formula; space group; theory; remark; result
GaZn2La8; C2/m, monoclinic; r2SCAN; -; "average volume of lanthanum atoms by Bader partitioning 30.3 Å³; average volume of zinc atoms by Bader partitioning 31.0 Å³; average volume of gallium atoms by Bader partitioning 34.9 Å³"
Hf2Mg3Sc2; Cmmm, orthorhombic; r2SCAN; -; "scandium 3d density of states at the Fermi energy per eV per scandium atom 1.10; hafnium 5d density of states at the Fermi energy per eV per hafnium atom 1.02"
VAlLi2O4; P-1, triclinic; r2SCAN+U; -; V/N 8.5 Å3/atom
BaCu6P2; P4/mmm; r2SCAN; -; "G-modulus 32.8 GPa; tensile modulus 86.9 GPa; Poisson's ratio ν 0.33; density ρ 6.69 g cm⁻³; bulk modulus (K) 83.5 GPa; universal anisotropy 3.0"
Tm2DyNa3Te6; C2/m, monoclinic; r2SCAN+rVV10; 4f levels left out; "energy above the convex hull 0.0 meV/atom; density ρ 6.06 g cm⁻³; formation energy per atom including spin-orbit coupling -1.538 eV/atom"
LaCa2SbO6; Pc, monoclinic; r2SCAN; -; "number of electrons in occupied 5d states per La atom 1.2; occupied La 5d band center relative to the valence band maximum -2.06 eV; number of electrons in occupied 4f states per La atom 0.2; occupied La 4f band center relative to the valence band maximum -1.24 eV; number of electrons in occupied 5s states per Sb atom 0.7; occupied Sb 5s band center relative to the valence band maximum -6.99 eV"
Pu2SeF4; R-3m, rhombohedral; r2SCAN+U; -; Pu-projected spin moment magnitude from a calculation with spin-orbit coupling 4.30 μB
Zn2BaSi2; I4/mmm, tetragonal; r2SCAN; -; bulk modulus K 68 GPa